Q: What does DFT-PBE give for barium monoferrite (BaFe2S4) [I4/m] (+2.4% biaxial strain in (001), no Poisson relaxation)?
A: The net magnetization is 0.0 μB/atom.